Simulation summary

Crystal  Symmetry  System  observed  Theory  Remark  Result
orthorhombic barium fluoride  Pnma  (011)-oriented surface  BaF2 (phase not stated): surface energy = 0.28 J/m² (78 K)  r²SCAN  -  surface energy σ 0.49 J m-2
Al8C7Ti  R-3m  -  -  r²SCAN  -  V/N 11.3 Å3/atom
CuGa7Gd8O24  P2_1/c  -  -  r²SCAN  -  bulk elastic modulus 194 GPa
MoO3  I-43m  -  MoO3 (orthorhombic, Pnma): density = 4.69 g/cm³  r²SCAN+U  -  crystal density 4.23 g/cc; decomposition energy (negative if stable) 9 meV/atom
HfO48Sr23Te7Th  P-1  -  -  r²SCANh  -  crystal density 5.70 g/cc; decomposition energy (negative if stable) 49 meV/atom
Hf5N4  I4/m  -  -  r²SCAN  -  modulus of rigidity 129 GPa; elastic modulus (E) 329 GPa
BiAu3O6  R3m  -  -  r²SCAN  -  theoretical band-gap energy 1.12 eV
AgAl5S8  F-43m  -  -  HSE06  -  theoretical band-gap energy 2.41 eV
Br4MgRb2  I4/mmm  -  -  r²SCAN+rVV10  -  crystal density 3.66 g/cc; decomposition energy (negative if stable) 8 meV/atom; cohesive energy (E_coh) 3.23 eV per atom
CsB3H  I4/mmm  -  -  r²SCAN+rVV10  -  enthalpy of formation -0.30 eV per atom
In7P8Tl  F-43m  (110)-oriented surface  -  r²SCAN+rVV10  on the InP side of (110), S next to In, H to P  activation barrier E_a for H2S(ads) dissociation with the exchange-correlation functional employed 0.20 eV; E_TS for H2S dissociation with this run's functional -0.68 eV; dissociative adsorption energy of H2S (adjacent fragments) with the functional used in this run -0.90 eV
O8SiZr3  I-42m  -  -  r²SCAN  -  V/N 10.8 Å3/atom